First-principles data

At the HSE06 level, the barium copper arsenide BaCuAs (P-6m2) shows a computed least direct gap of 1.30 eV and a computed band gap with spin-orbit coupling of 0.57 eV.